DFT results

TiMnFeSb in F-43m, No. 216 by r2SCAN -> normalized volume derivative of the magnetic moment, (V/M)(dM/dV) 1.08, bulk modulus B 115 GPa
Ba2RhZn3 in Fmmm, No. 69 by r2SCAN -> width of the energy range where the principal components of Re ε differ in sign 0.00 eV, absorptive part ε2 of the interband dielectric function averaged from 800 to 2500 nm 28